- Hg2ZnSe3 [P3m1], P dopant on a Se site (next to 4 Hg), 1 of 12 replaced: r²SCAN lattice constant a 4.199 Å, lattice constant c 10.49 Å, mean distance from the doped site to its 4 nearest neighbours 2.445 Å, change in volume per atom -1.780 %
- Ti3SiC [Cmcm]: HISS density of states within about 0.4 eV of the Fermi level 0.425 states/eV per atom